DFT results

At the GGA-PBEsol level, fcc Ir Σ5 (210)[001] symmetric tilt grain boundary with F segregant (1.21 solute atoms per nm²) (remark: the same calculation in r2SCAN missed its lab check) shows a most negative segregation energy among the sites, from the most stable site in bulk Ir (negative = attractive) of -1.43 eV.